DFT results

| Crystal | Space group | Case | Functional | Remark | Isotropic ¹⁰¹Ru hyperfine coupling a [MHz] | Axial ¹⁰¹Ru hyperfine coupling b (A∥ = a + 2b) [MHz] |
|---|---|---|---|---|---|---|
| wurtzite gallium nitride | No. 186 | Ru dopant on a Ga site (Ru_Ga), charge +2, spin 1/2, about Cs symmetry, nucleus: Ru with 4 N at 1.88 to 1.93 Å, part of the defect and with the most spin | DD-PBE0 on HSE06 geometries | transition-metal guests' couplings missed their lab check; the orbital term is left out, and may be large | 51.3 | -28.9 |
| 4H-SiC | P63mc | Ru on Si's site, 4H polytype, charge +1, spin 1/2, on the hexagonal site of Si, about C1 symmetry, nucleus: Ru with 4 C at 1.95 to 1.97 Å, part of the defect and with the most spin | r2SCAN on HSE06 geometries | transition-metal guests' couplings missed their lab check; sensitive to the k-mesh; rough, as it's sensitive to the k-mesh; the orbital term is left out, and may be large | 42.5 | 23.0 |
| alpha-alumina | No. 167 | Ru interstitial (Ru_i), charge 0, spin 1, about S6 symmetry, nucleus: Ru with 2 Al at 2.20 Å and 6 O at 2.22 Å, part of the defect and with the most spin | PBEsol on HSE06 geometries | transition-metal guests' couplings missed their lab check; the ground state is unsure; the orbital term is left out, and may be large | 74.1 | 5.33 |